First-principles data

| Formula | Symmetry | System | Method | Remark | Result |
|---|---|---|---|---|---|
| ordered Ge₀.₁Si₀.₉ | I4̄, tetragonal | - | SevenNet-0 (machine-learned potential) | - | lowest ω_opt(Γ) (< 0 if imaginary) 147.3 cm-1 |
| Sb₂SeTe₂ | - | sheet | PBE | - | electron affinity (EA) 4.39 eV |
| Ni₃Co₂Si₁₀ | I4/mmm, tetragonal | external pressure of 6 GPa | MACE-MPA-0 (machine-learned potential) | - | volume 12.8 Å³ per atom |
| ordered Hf₀.₅Ti₀.₅O₂ | I4̄m2, tetragonal | +2.4% (001) biaxial strain | PBEsol | - | computed min. direct gap 2.421 eV |
| GaAl2PAs2 | P3m1 | +0.75% uniaxial strain along [0001] | PBE | - | volume 22.8 Å³ per atom |
| ordered Sn₀.₃Ge₀.₃Si₀.₄ | Imm2, orthorhombic | +0.75% uniaxial deformation along [010] | LDA | - | volume 23.9 Å³ per atom |
| B2 MnPd | - | - | PET-OMat-S (machine-learned potential) | not the ground state | elastic tensor component C11 116.6 GPa; elastic tensor component C12 122.0 GPa; elastic tensor component C44 76.09 GPa |
| LiPSe2 | C2/m | - | PBEsol | doubtful: it includes the strain energy of another functional's geometry | ΔE_f -0.49 eV/atom |